| Compound | Case | Theory | Remark | Result |
|---|---|---|---|---|
| amorphous gallium-zinc oxide (1:2 Ga:Zn) | O atom (bonded to 4 Zn; 2.94 Å from the defect) at an O vacancy holding one H (charge +1; as H on metal; the missing O was bonded to 4 Zn; nearest metals Zn at 1.8 Å, Zn at 2.0 Å, Zn at 2.5 Å, Zn at 3.0 Å and Ga at 3.0 Å) | LAK on r2SCAN geometries | such values missed their lab check; a learned potential made the glass | C_Q(¹⁷O) 2.20 MHz |
| reaction NiCp(NO)* → Ni(cyclo[CCHCHCHCH])(NO)* + H* on Ni(111) | - | harmonic transition-state theory on RPBE//rev-vdW-DF2 | - | base-10 logarithm of the forward reaction rate constant in s⁻¹ at 200 °C 2.7; base-10 logarithm of the forward reaction rate constant in s⁻¹ at 300 °C 4.4; base-10 logarithm of the forward reaction rate constant in s⁻¹ at 400 °C 5.7; log₁₀ of the surface reaction probability per collision from the gas phase at 300 °C -8.2 |
| amorphous SiO₂ film surface with an areal OH density of 4.1/nm² | reaction O-H* + Hf(NO3)4 → O-Hf(NO3)3* + HNO3, A = 1.45 nm², P = 10 Pa | transition-state theory on optB88-vdW//r2SCAN+rVV10 | not checked against measurements; one patch of a glass that a learned potential made; the slab has a lower form | Ea,des of the gaseous product at 250 °C (Arrhenius) 0.58 eV; log10(k_des/s⁻¹) of the gaseous product at 250 °C 12.4 |
| decomposition of adsorbed CCNH₂ to adsorbed CNH₂ and adsorbed atomic carbon on the Co(0001) surface | - | optB88-vdW//rev-vdW-DF2 | the same calculation in rev-vdW-DF2 missed its lab check | activation energy (Ea) relative to the adsorbed reactant state 0.95 eV |
| MeC(NMe)2* + H₂O* → MeC(NMe)(NHMe)* + OH* on Ir(111) | HMe-amd: N,N'-dimethylacetamidine, Me-amd: N,N'-dimethylacetamidinate | harmonic transition-state theory on optB88-vdW//rev-vdW-DF2 | the same calculation in rev-vdW-DF2 missed its lab check on barriers | log10 of the site-normalized forward rate constant in s⁻¹ at unit coverages, 200 °C 5.5; log10 of the site-normalized forward rate constant in s⁻¹ at unit coverages, 300 °C 6.3; log10 of the site-normalized forward rate constant in s⁻¹ at unit coverages, 400 °C 6.9 |
| Hf single atom + 2 V_S (adjacent, both top layer) in free-standing 1H-MoS₂ monolayer | - | HSE06+rVV10 on r2SCAN+rVV10 geometries | not checked against measurements; from below, a trap on the path costs more to leave; leaving the opening costs more | ΔE‡ for downward passage through the sheet, relative to the landing site on the upper face 3.90 eV; penetration barrier from below, relative to the landing site 0.97 eV |
| Ru_2 on clean α-MoO₃(010) | not reacted with the substrate | HSE06+D3(BJ)//r2SCAN+rVV10 | the same calculation in r2SCAN+rVV10 missed its lab check; may include a change of the surface itself; an atom lies within the surface; the program warned about an electronic state | energy of the heaped or upright form less the flat-lying form 0.06 eV |
| amorphous InGaZnO4 of low density (5.53 g/cm³) | O atom (bonded to 1 In, 1 Ga and 2 Zn; 3.23 Å from the defect) at an O vacancy holding one H (charge +1; as H on metal; the missing O was bonded to 2 In, 1 Ga and 1 Zn; nearest metals Ga at 1.8 Å, In at 2.2 Å, In at 2.6 Å, Zn at 3.6 Å and Zn at 3.7 Å) | LAK on r2SCAN geometries | such values missed their lab check; a learned potential made the glass; includes a lasting rearrangement of the glass | C_Q(¹⁷O) -3.41 MHz |
| zircon-type hafnium orthosilicate | P_Si defect, energetically preferred configuration in each charge state | HSE | not checked against measurements | CTL (+1/-1) referenced to the valence band edge, cell volume changed hydrostatically by -1.5% 5.816 eV; CTL (+1/-1) referenced to the valence band edge, cell volume changed hydrostatically by +1.5% 5.672 eV; (+1/-1) charge transition level above the VBM at -2% biaxial strain in the (001) plane 5.763 eV; (+1/-1) charge transition level above the VBM at +2% biaxial strain in the (001) plane 5.716 eV; (+1/-1) charge transition level above the VBM at -1% strain under uniaxial stress along [100], most favorable defect orientation 5.747 eV; (+1/-1) charge transition level above the VBM at +1% strain under uniaxial stress along [100], most favorable defect orientation 5.741 eV |
| Sc_Zr at the 180° domain wall on (010) in polar orthorhombic ZrO₂ (space group Pca2_1) | no sign change of the tetragonal X2⁻ mode, polar layers in register, net charge -1, defect at fractional position (0, 0, 0) of the nonpolar parent, wall area 54 Å² per defect | r2SCAN on r2SCAN+rVV10 geometries | not checked against measurements; uncorrected for its images' field, which can attract the wall | magnitude of the defect energy difference between the two domains 0.000 eV |
| Mo(110)-(2×1) with 0.5 ML of O in threefold hollow sites | C atom (in C8H8O2Ru; bonded to 2 H and 2 C; one of 2 alike) of reacted tricarbonyl(1,3-cyclohexadiene)ruthenium (split into C8H8O2Ru (on Mo and O) and CO (on Mo)), adsorbate coverage of 0.89 per nm² | r2SCAN ΔSCF on r2SCAN+rVV10 geometries | not checked against measurements; other products may be lower | core-level C 1s binding-energy shift (relative to C bonded to 2 H and 2 C in gaseous Ru(chd)(CO)3, after adding the adsorbate-free surface's work function) -1.18 eV; initial-state part of the C 1s shift (relative to C bonded to 2 H and 2 C in gaseous Ru(chd)(CO)3, after adding the adsorbate-free surface's work function) 0.55 eV; final-state (screening) part of the C 1s shift (relative to C bonded to 2 H and 2 C in gaseous Ru(chd)(CO)3, after adding the adsorbate-free surface's work function) -1.73 eV |
| (Sc, Nb) co-doped monoclinic ZrO₂ (P21/c) with 12.5% Sc and 12.5% Nb on the cation sites | zero stress, one Zr₂₄Sc₄Nb₄O₆₄ special quasirandom structure (SQS) | HSE06 on r2SCAN+rVV10 geometries | not checked against measurements | highest occupied state relative to that of the ferroelectric Pca2_1 phase (anion alignment) -0.01 eV; E_CBM − E_CBM(polar Pca21 phase), aligned at the anions -0.21 eV |